First-principles data

Compound; Symmetry; System; Method; Formation energy [eV atom⁻¹]
Ca4Ga5As; Pmc21; treated as non-magnetic; r2SCAN; -0.78
LaRhB; Cmmm; -; r2SCAN; -0.70
HfCoNi4; F-43m; -; r2SCAN; -0.29
Fe2CuGe; P4/mmm; -; r2SCAN; -0.03
Zn3Al2SiO8; C2/m; -; r2SCAN; -2.51
K2NiF4-type Ba2ZrS4; -; -; HSEsol; -2.16
SrCo2O4; Pmmn; treated as non-magnetic; r²SCAN+U; -1.83
Fe3NS2; Cmc21; -; r2SCAN; -0.36
MnGaF3; R3m; -; HSE06; -2.34
Pt2IrO6; Pmn21; -; r2SCAN; -0.72
Sc2SnTe5; Cm; no spin; r²SCAN+rVV10; -0.96
AuVCl6; P-1; -; r²SCAN+U+rVV10; -0.88
Sc2CrMoN5; P63/mmc; -; r2SCAN; -0.96
LiCoPd2Be2; P4/mmm; -; r2SCAN; -0.37
Mn2Pd2Al; I4/mmm; -; r2SCAN; -0.58
Ag4WO5; I4; -; HSE06; -0.89